{"formula": "CsLiWO4", "sg": "F-43m, no. 216", "xc": "rev-vdW-DF2", "volume [Å³/atom]": 21.8}
{"formula": "Zr3GeO8", "sg": "I-42m", "xc": "DFT (r2SCAN)", "ΔHf [eV atom⁻¹]": -3.27}
{"formula": "UMg2Pt2", "sg": "I4/mmm, no. 139", "xc": "DFT (r2SCAN)", "D_calc [g/cm^3]": 11.87, "E_hull (compound itself excluded from the hull) [meV per atom]": 78, "cohesive energy [eV atom⁻¹]": 4.75, "N(EF) [per eV per atom]": 0.59}
{"formula": "Ir3Ge7", "sg": "Im-3m, no. 229", "xc": "DFT (r2SCAN)", "ΔHf [eV atom⁻¹]": -0.23}
{"formula": "IrPt2B2", "sg": "P63/mmc", "xc": "DFT (r2SCAN)", "D_calc [g/cm^3]": 16.67, "E_hull (compound itself excluded from the hull) [meV per atom]": 59, "cohesive energy [eV atom⁻¹]": 6.39, "N(EF) [per eV per atom]": 0.38}
{"formula": "Ca4Y2Se7", "sg": "P-1, no. 2", "xc": "DFT (r2SCAN)", "volume [Å³/atom]": 27.5}
{"formula": "ZrNi2", "sg": "Fd-3m, no. 227", "xc": "DFT (r2SCAN)", "ΔHf [eV atom⁻¹]": -0.39}
{"formula": "Co2PtCu", "sg": "R-3m, no. 166", "xc": "DFT (r2SCAN)", "volume [Å³/atom]": 12.2}
{"formula": "Rh Σ5(310) with Y", "xc": "DFT (PBE)", "GB segregation energy [eV per solute]": -2.34, "segregation energy of the most weakly bound solute [eV]": -2.34, "GB expansion [Å]": 1.21}
{"formula": "titanite-type CaSi2O5", "sg": "C2/c", "xc": "DFT (r2SCAN)", "STH binding energy [eV]": 1.07, "energy of the self-trapped hole level above the valence band maximum [eV]": 2.49}
{"formula": "RbGeBr3", "sg": "Pc", "xc": "r²SCAN+rVV10", "calculated bandgap [eV]": 1.51, "observed": "RbGeBr3 (perovskite): band gap 2.74 eV"}
{"formula": "4-fold vacancy next to a single Sn atom in polar HfO2 (Δμ(O) = −2 eV)", "xc": "hybrid DFT (HSE06)", "adiabatic detrapping energy of the first captured electron [eV]": 2.87, "optical depth of the first trapped electron [eV]": 4.48, "U value of the defect [eV]": -0.510}
{"formula": "ThNiSb", "sg": "F-43m", "case": "(100) surface, no spin", "xc": "DFT (r2SCAN)", "surface formation energy [J/m²]": 0.96}
{"formula": "defect chalcopyrite ZnGa2Te4", "sg": "I-4, no. 82", "xc": "r²SCAN+rVV10", "volume [Å³/atom]": 30.1}
{"formula": "SrBr2", "sg": "Pnma", "xc": "r²SCAN+rVV10", "D_calc [g/cm^3]": 4.02, "E_hull (compound itself excluded from the hull) [meV per atom]": 12, "cohesive energy [eV atom⁻¹]": 4.05, "observed": "SrBr2 (P4/n): density 4.22 g/cm³ (288 to 298 K), cohesive energy 3.83 eV per atom (heats of formation)"}
{"formula": "Cd3Sb4O12F2", "sg": "R-3m, no. 166", "xc": "DFT (r2SCAN)", "ΔHf [eV atom⁻¹]": -1.67}